First-principles data

the reaction Rh(cod)Cp(g) + 1/9 (CH3)3CNH2(g) → Rh(s) + 5/6 cod(g) + 7/6 CpH(g) + 5/18 CH3CCH(g) + 1/9 HCN(g), cod: 1,5-cyclooctadiene by ωB97M-V with measured sublimation enthalpies (remark: this method missed its lab check) -> change in enthalpy on reaction, ΔH, at 298 K 0.72 eV
reaction Ni(dmap)2(g) + 2 SiH3N(CH3)2(g) → NiSi2(s) + CH3N(CH3)CH2C(CH3)O(g) + CH3CHCH2(g) + 3 CH3NCH2(g) + 4 H2(g) + H2O(g), dmap: 1-dimethylamino-2-propoxide by ωB97M(2) with measured sublimation enthalpies and rev-vdW-DF2's formation energy of the solid (remark: the same calculation in ωB97M-V missed its lab check) -> change in enthalpy on reaction, ΔH, at 298 K 3.53 eV